Simulation summary

low-density a-InGaZnO4 model with ρ = 5.24 g·cm⁻³, O atom (neighbours Zn at 1.86 Å (which has 4 O), In at 2.17 Å (6 O), Ga at 2.21 Å (5 O), In at 2.21 Å (5 O); 2.59 Å from the defect) at an O vacancy (charge +1; the missing O was bonded to 2 In and 2 Zn; nearest metals In at 1.8 Å, In at 2.1 Å, Zn at 2.2 Å, Zn at 2.3 Å and Ga at 3.4 Å); LAK on r2SCAN geometries (remark: not checked against measurements; a learned potential made the glass; this form is never the stable one in HSE06); A_iso(¹⁷O) -37.2 MHz; principal ¹⁷O hyperfine coupling constant of smallest magnitude -29.0 MHz; principal ¹⁷O hyperfine coupling constant of intermediate magnitude -29.2 MHz; oxygen-17 principal hyperfine parameter A of largest magnitude -53.3 MHz